At the r²SCAN level, the silver copper aluminum sulfide AgCuAl2S4 (space group Pc, monoclinic) shows a formation energy of -0.92 eV/atom.

According to r²SCAN, Ca1 Ge6 Se8 Sn1 (space group Immm, orthorhombic) has a formation energy of -0.41 eV/atom.

At the r²SCAN level, luzonite Ga3AlAs4 (space group P-43m) shows a formation energy of -0.49 eV/atom.

At the r²SCAN level, Ag1 Ca2 Fe4 La1 O12 (space group R32, rhombohedral) shows a formation energy of -2.04 eV/atom.

According to revTPSS, orthorhombic IrSi has a formation energy of -0.72 eV/atom. Experimentally, IrSi (Pnma) has a formation enthalpy of -134 kJ/mol, or -0.694 eV/atom (298 K).

At the r²SCAN level, the aluminum ruthenium oxide Al2RuO6 (space group P42/mnm, tetragonal) shows a formation energy of -2.20 eV/atom.

At the r2SCAN+U level, the lutetium vanadium oxide Lu2VO5 (space group P21/m, monoclinic) shows a formation energy of -3.39 eV/atom.

According to r²SCAN, the yttrium silver palladium oxide YAg3PdO4 (space group P-1, triclinic) has a formation energy of -1.23 eV/atom.